Compound & Space group & System & Functional & Remark & Result & experimental value \\
\hline
gas-phase DI process e⁻ + ZnF(OH) → 2e⁻ + ZnF⁺ + OH & - & - & B2GP-PLYP-D3(BJ)//ωB97X-D3(BJ) & not checked against measurements & thermodynamic threshold (T = 0 K) 13.53 eV & - \\
intermediate in the aqueous cleavage of the Ga-O bond of Ga(OH)2(H2O)-OIn(OH)2(H2O) (a cluster model of an oxide of In, Ga, Zn or Sn, such as IGZO or ITO) by HCl & - & 3 further explicit waters, etchant at 1 mol/L, its parts already together, a path on which the metal first binds the new group; at this point: with the bond whole and a new group other than water on the metal & B3LYP-D4/C-PCM & - & d(Ga–O) for the bond to the leaving group 1.887 angstrom; gallium–chlorine distance in the new bond 2.224 angstrom; entering group–reaction centre–leaving group bond angle 107 deg & - \\
the aqueous cleavage of the Si-O bond of Si(OH)2-O in the ring Si(OH)2O(Si(OH)2O)2 (a cluster model of strained SiO2) by OH⁻ & - & 3 further explicit waters, etchant at 1 mol/L, associative path & r2SCAN-D4/SMD//B3LYP-D4 & this method missed its lab check & Gibbs free energy of activation ΔG‡ at 25 °C for the greatest climb from the reactants or any previously reached minimum 51.5 kJ/mol; log10 of the per-bond transition state theory rate in s⁻¹ at 25 °C in 1 M etchant 3.8 & - \\
gas-phase dissociative ionization e⁻ + Si(vinyl) → Si⁺ + C2H3 + 2 e⁻ & - & - & ωB97M-V//ωB97X-D3(BJ) & not checked against measurements & thermodynamic threshold (T = 0 K) 11.41 eV & - \\
amorphous indium zinc oxide with an atomic In:Zn ratio of 1:1 & - & metal with a share of the trapped electrons at interstitial H (charge -1; with two electrons trapped on metals) & HSE06 ΔSCF on r2SCAN geometries & not checked against measurements; a learned potential made the glass; some sites may ionize in a larger cell; most sites include a lasting rearrangement of the glass; most sites are probably less stable than at charge +1 & site-to-site variation (1σ) in the Zn 2p core-level shift across the 6 sites where the atom in question is Zn 0.23 eV & - \\
a-HfO$_{2}$ with 6.7 F/nm² & - & reaction Hf(CH3)3* + F* + Al(CH3)3(g) → Hf(CH3)4* + AlF(CH3)2(g) at a top Hf atom (originally bonded to 5 F and 1 O), 1.19 nm² cell & RPBE//r2SCAN+rVV10 & not checked against measurements; a state may be metastable; one patch of a glass that a learned potential made; the surface is metastable, as it has a lower form & reaction energy of the ligand's uptake 1.34 eV & - \\
amorphous gallium zinc oxide with an atomic Ga:Zn ratio of 1:2 & - & Zn atom (bonded to 4 O at 1.94 to 2.13 Å), defect-free, quenched sample 2 & r²SCAN & such values missed their lab check; a learned potential made the glass & C_Q(⁶⁷Zn) 31.4 MHz; asymmetry parameter of the nuclear quadrupole interaction 0.25 & - \\
transition state for diffusion of N into the Si-terminated MnP-type RhSi(011) surface & - & axes b < a < c, 1.3 N atoms/nm², between its most stable site up to 2.15 Å deep and that 2.15 to 4.3 Å deep & rev-vdW-DF2 & a whole plane shifted sideways, so it may depend on the slab's size & lower of the two N vibrational frequencies perpendicular to the path (host atoms fixed) 503 cm-1; higher frequency of the two N modes orthogonal to the reaction coordinate in a rigid host 569 cm-1 & - \\
fcc Ir & Fm-3m & Mn on Ir's site & RPBE & - & solute local moment 2.8 μB; change in total magnetic moment due to the defect 2.2 μB & - \\
Ta(NMe2)5 adsorbed on bare anatase TiO2(101) & - & coverage 0.52 per nm², intact & ωB97M-V//r2SCAN+rVV10 & not checked against measurements & E$_{ad}$ (negative values indicate attraction to the surface) -1.61 eV & - \\
gaseous IrH(chd) & - & name: (1,3-cyclohexadiene)hydridoiridium & ωB97X-D3(BJ) & - & charge on the Ir atom from Hirshfeld population analysis (HPA) 0.11 e; Hirshfeld partial charge on the terminal hydrogen bound to the central iridium -0.14 e; Hirshfeld charge on the 1,3-cyclohexadiene ligand 0.03 e & - \\
dissociation of adsorbed CH$_{3}$C(C)C(CH$_{2}$)CH$_{2}$ into adsorbed CH$_{3}$C(C)C(CH)CH$_{2}$ and H on Ru(10-15) & - & - & r2SCAN+rVV10//rev-vdW-DF2 & the same calculation in rev-vdW-DF2 missed its lab check & energy barrier for the surface reaction from the adsorbed initial state 1.09 eV & - \\
CF$_{2}$ on clean β-Ga$_{2}$O$_{3}$(010) & - & coverage 0.73 per nm², reacted: split into CF (on Ga and O) and F (on Ga), 1 C-F bond opened & rev-vdW-DF2//r2SCAN+rVV10 & not checked against measurements; the surface is metastable, as it has a lower form; other products may be lower & ΔE$_{ads}$, reactive, from the gas phase (exothermic < 0) -4.10 eV & - \\
H interstitial in an amorphous Ga-Zn mixed oxide (Ga:Zn = 2:1 by moles of metal) & - & 168-atom sample no. 8 & HSE06 (relaxed in HSE06) & a learned potential made the glass; not checked against measurements; the RPA puts such levels lower in energy & energy below the CB edge at which the formation energies of the most stable +1 site and the most stable -1 site cross (hydride only for charge -1) -0.07 eV; trap depth below E$_{C}$ of the (+1/-1) level, with the energetically preferred site taken for each charge -0.01 eV & - \\
gaseous AlH(nBu) & - & name: butylhydridoaluminium & PBE0-D3(BJ)//ωB97X-D3(BJ) & - & adiabatic ionisation potential (AIP) 5.99 eV & - \\
the aqueous reaction Si(OH)3(NH2) + H2O → NH3 + Si(OH)4 & - & undissociated molecules at 1 mol/L in pure water, no explicit solvent & ωB97M-V/SMD//B3LYP-D4 & checked against only a few measurements & reaction free energy at 25 °C -44.4 kJ/mol; ΔE$_{elec}$ of reaction -36.4 kJ/mol & - \\
low-density amorphous InGaZnO$_{4}$ (4.75 g/cm³) & - & Zn atom (neighbours O at 1.91, 1.97 and 1.99 Å; nearest metal In at 3.00 Å; 1.96 Å from the defect) at an O vacancy holding one H (charge 0; as H on metal; the missing O was bonded to 1 In, 1 Ga and 1 Zn; nearest metals In at 1.8 Å, Zn at 2.0 Å, Ga at 2.3 Å, In at 3.7 Å and Zn at 4.1 Å) & r²SCAN & not checked against measurements; a learned potential made the glass; the isotropic part lacks core polarization; this form is never the stable one in HSE06 & contact hyperfine coupling to the Zn-67 nucleus 79.4 MHz; zinc-67 principal hyperfine parameter A of smallest magnitude 73.0 MHz; principal value of A(⁶⁷Zn) with the second-largest magnitude 74.9 MHz; largest-magnitude ⁶⁷Zn A-tensor principal component 90.3 MHz & - \\
Zr(NMe2)4 adsorbed on β-Si3N4(0001) with 6.0 F and 6.0 NH per nm² & - & coverage 0.67 per nm², intact & r2SCAN+rVV10 & at best metastable, as a reacted form is lower in r2SCAN+rVV10 & total Bader charge summed over the adsorbate atoms, net of nuclear charge 0.08 e; adsorption-induced vacuum level shift -0.09 eV & - \\
reaction Ti(CH3CH(CH3)O)3* → Ti(CH3CH(CH3)O)2* + CH3CH(CH3)O* on Al-terminated γ-TiAl(110) & - & - & r2SCAN+rVV10//rev-vdW-DF2 & the same calculation in rev-vdW-DF2 missed its lab check; the energy of spin polarization is rev-vdW-DF2's; the program warned about an electronic state; the slab's lower magnetic state isn't used & energy barrier for the surface reaction from the adsorbed initial state 1.05 eV & - \\
isolated neutral Ru–Ba diatomic system & - & lowest electronic state found, classical scattering by the repulsive part of the potential, by centre-of-mass energy & scalar-relativistic PBE0 & not checked against measurements & momentum transfer cross-section σ$_{mt}$ at a collision energy of 100 eV 5.15 Å²; momentum transfer cross-section σ$_{mt}$ at a collision energy of 300 eV 3.47 Å²; momentum transfer cross-section σ$_{mt}$ at a collision energy of 1000 eV 1.99 Å²; momentum transfer cross-section σ$_{mt}$ at a collision energy of 3000 eV 1.08 Å² & - \\
TiSi & Pnma & randomly placed Si vacancies, 6.2 per 100 lattice sites, or 12% of the Si sites, atoms at rest, averaged over directions & LDA + Kubo-Greenwood on PBEsol geometries & not checked against measurements; may be somewhat high, as the method gives the perfect crystal a resistivity too; the host has few or slow carriers, so it may be off severalfold & residual resistivity ρ$_{0}$ 157 micro-ohm cm; ratio of residual resistivity ρ$_{0}$ to defect content 25 μΩ cm per % of sites & - \\
α-quartz SiO$_{2}$ & - & B dopant on a Si site complexed with Cu at an interstitial site (B$_{Si}$–Cu$_{i}$), charge +1, C1 symmetry, local vibrational mode: the highest of 3 & r²SCAN & may lie within the host's longitudinal optical band & proportion of the vibrational mode's kinetic energy localised on the boron of the defect 0.38; modal KE fraction (O neighbour, 1.39 Å from defect B) 0.23; modal KE fraction (O neighbour, 1.41 Å from defect B) 0.07; angle between the c axis and the displacement of the defect B atom 31 deg & - \\
B-doped wurtzite AlN with B on 8.33% of cation sites & - & (0001) film at +2% biaxial strain, one quasi-random Al44B4N48 cell & r2SCAN+rVV10 & - & mean Born effective charge of Al, ⊥ c 2.54 e; mean Z*$_{∥}$(Al), parallel to c 2.73 e; mean Born effective charge of B, ⊥ c 2.40 e; mean Z*$_{∥}$(B), parallel to c 2.31 e; mean Born effective charge of N, ⊥ c -2.53 e; mean Z*$_{∥}$(N), parallel to c -2.70 e & - \\
aqueous cleavage of the As-O bond of As(OH)2-OAs(OH)2 (a cluster model of the native oxide of a III-V compound of As) by water & - & 3 further explicit waters, in pure water, associative path & ωB97M-V/SMD//B3LYP-D4 & this method missed its lab check & in vacuo electronic energy contribution to the free energy of activation at 25 °C 33.0 kJ/mol; ΔΔG‡_solv (continuum model, 25 °C) 6.5 kJ/mol; ZPE correction to the activation free energy at 25 °C 3.8 kJ/mol; ΔH$_{therm}$ contribution to ΔG‡(25 °C) 3.0 kJ/mol; entropic barrier −TΔS‡ at 25 °C 36.7 kJ/mol & - \\
adsorbed CH on Mo(110) with preadsorbed O at 6.2 atoms/nm² & - & 1.12 nm² cell & RPBE//rev-vdW-DF2 & the same calculation in rev-vdW-DF2 missed its lab check on clean surfaces & E$_{f}$ (vs. CH$_{4}$(g), H$_{2}$(g)) 0.96 eV; weakening of adsorption relative to the clean surface (positive if weaker) 0.43 eV & - \\
alpha-WCl$_{6}$ & - & - & rev-vdW-DF2 & not checked against measurements; has imaginary modes & ΔH$_{f}$ -1.04 eV per atom & formation enthalpy -602.5 kJ/mol (298 K) \\
amorphous In-Ga-Zn oxide (In:Ga:Zn = 5:1:6) & - & Ga atom (bonded to 4 O; 3.15 Å from the defect) at interstitial H (charge -1; as H on metal; nearest metals In at 1.9 Å, Zn at 1.9 Å, Zn at 2.4 Å, In at 2.5 Å and Ga at 3.2 Å) & HSE06 on r2SCAN geometries & such values missed their lab check; a learned potential made the glass; usually not the lowest form at this charge & ⁷¹Ga quadrupolar coupling constant C_Q -19.2 MHz & - \\
gaseous RhF2Cl & - & name: chlorodifluororhodium & PBE0-D3(BJ)//ωB97X-D3(BJ) & not checked against measurements; a ground state's spin is unsure & electron affinity (adiabatic) 3.51 eV; negative-ion vertical detachment energy 3.84 eV & - \\
Al$_{2}$O$_{3}$ (amorphous) & - & reaction Al-O + H2S → Al-SH + H-O of one molecule with one Al-O bond, lowest found in a search over such bonds & PBE0-D3(BJ) on r2SCAN+rVV10 geometries & the same calculation in r2SCAN+rVV10 missed its lab check on reaction energies; a learned potential made the glass; the search is unsure in glasses with a metal; the attacked bond doesn't fully break & E(product) − E(empty glass) − E(free molecule) -0.20 eV & - \\
gas-phase dissociative ionization e⁻ + ZrF4(NHMe2) → ZrF4 + HNMe2⁺ + 2 e⁻ & - & - & PBE0-D3(BJ)//ωB97X-D3(BJ) & not checked against measurements & thermodynamic threshold (T = 0 K) 9.12 eV & - \\
clean GaAs(110) & - & reaction AsH3(g) → AsH2* + H* (dissociative adsorption; AsH2 goes to the Ga atom and H to the As atom) at two top atoms that surface each other across a trough (bare Ga and bare As), 1.35 nm² cell & HSE06-D3(BJ)//r2SCAN+rVV10 & r2SCAN+rVV10 missed its lab check on barriers & activation energy from the adsorbed state 0.46 eV; saddle-point energy relative to the separated reactants -0.38 eV; barrier for the reverse reaction 0.24 eV & - \\
boron-doped Si$_{3}$Ge (P-4m2) containing 7.5×10²⁰ cm⁻³ of substitutional B_Ge (6.25% of that sublattice) & - & ordered alloy, periodic array of neutral dopants, at the undoped r2SCAN lattice & r²SCAN & not checked against measurements & (E$_{VBM}$ − E$_{F}$)_SOC − (E$_{VBM}$ − E$_{F}$)_noSOC for the rigid-band pristine host with the same number of holes 0.036 eV & - \\